First-principles data

Task: estimate the MS2 result for the (100) surface of TiPdSi2 [P21/m] (9.7 Å film) (remark: doubtful: it includes the strain energy of another functional's geometry).
Answer: γ_surf 1.47 J/m2

Q: What does GGA-PBEsol give for Pt6ZnSn [P4/mmm]?
A: The near-Fermi-level density of states (DOS, window half-width ≈ 0.4 eV) is 0.649 states/eV per atom.

Q: What does GGA-PBE give for a (001)-cut slab of FeCoNi (thickness t ≈ 12 Å (ordered-cell indices), Pd substitution at the outermost Fe sites)?
A: The work function Φ is 4.99 eV.

Q: What does SevenNet-0 (machine-learned potential) give for a (100) slab of monoclinic InGaO3 [C2/m] (19.1-Å-thick slab)?
A: The γ_surf is 0.37 J/m2.

Task: estimate the revPBE result for a (11-20) slab of CdHgSe2 [P3m1] (4.3-Å-thick slab).
Answer: E_vac − E_CBM 3.45 eV

Task: estimate the HSE06@PBE result for MgZnO2 [P4/mmm].
Answer: calculated bandgap energy 3.48 eV
When Mg0.5Zn0.5O (alloy) is measured, the band gap is 4.5 eV (film, metastable solid solution).

Task: estimate the GGA-PBE result for Ti2GeSi3 [C2].
Answer: a-axis length 4.872 Å, b-axis lattice constant 8.375 Å, cell parameter along the c axis 4.957 Å, density 4.759 g/cm3, mean nearest-neighbour distance 2.570 Å and cell angle beta (conventional cell) 119.4 degrees

Q: What does PBE+D3(BJ) give for the neutral V(Se) defect (site 3 of 7) in Ga8Se7S [P3m1] (pure-element reservoirs, 48-atom supercell)?
A: The energy of formation is 2.77 eV.

Q: What does GGA-PBE give for the Bi(Ge) defect (next to 1 Ge and 3 Si) in SiGe [P2/m] (site fraction 1/12)?
A: The calculated energy separation between the highest filled and lowest empty states is 0.000 eV.

Q: What does LDA give for a (11-20) slab of CdZnO2 [P3m1] (5.1-Å-thick slab)?
A: The E_vac − E_CBM is 4.73 eV.

Q: What does PBE+D3(BJ) give for a sheet of InSb [P4/nmm] (1 layer)?
A: The cleavage energy is 0.84 J/m2.

Task: estimate the LDA result for ScGe2InTe5 [P3m1] (remark: doubtful: the average over energy may be far from the value at the Fermi level itself, and can even change the other way).
Answer: near-Fermi-level density of states (DOS, window half-width ≈ 0.4 eV) 0.370 states/eV per atom

Q: What does PBE+rVV10L give for a (11-20) slab of AuAg [R-3m] (8.8-Å-thick slab) (remark: doubtful: it includes the strain energy of another functional's geometry)?
A: The γ_surf is 1.21 J/m2.

Task: estimate the AM05 result for In4PAs3 [Pmm2] (+3.6% biaxial strain in the (001) plane) (remark: doubtful: the k-points may have missed a band edge, or a crossing of bands).
Answer: calculated energy separation between the highest filled and lowest empty states 0.051 eV

Q: What does GGA-PBE give for a (100) film of NiPt (about 9 Å thick ({111} on the underlying cubic axes), with Ru for the outermost Pt)?
A: The near-Fermi-level density of states (DOS, window half-width ≈ 0.2 eV) is 1.665 states/eV per atom, the spin polarisation near the Fermi level is -24.28 % and the maximum local spin moment is 0.847 μ_B.

Q: What does GGA-PBE give for a (11-20) slab of NaNbO3 (sodium niobium oxide) [R3c] (8.1-Å-thick slab)?
A: The ionization potential (IP) is 7.21 eV.